Computed values

crystal  system  method  remark  E_seg vs. substitutional solute in bulk Ir (E_seg < 0: segregation favored) [eV]
fcc Ir Σ11 (113)[1-10] symmetric tilt grain boundary containing Ge solute  solute on the Ir site 1.3 Å away from the interface plane, boundary area of 0.86 nm² per solute atom  r2SCAN meta-GGA  this method missed its lab check  -0.57